crystal; symmetry; theory; result; measured
Al2SbP; I-42d; DD-RSH-CAM with spin-orbit coupling; offset of the lowest direct gap above the band gap calculated with DD-RSH-CAM 0.00 eV; -
Sn(SO4)2; P-3; HSE; enthalpy of formation -1.37 eV atom⁻¹; Sn(SO4)2 (phase not stated): formation enthalpy -393.4 kcal/mol (single crystal, 298 K)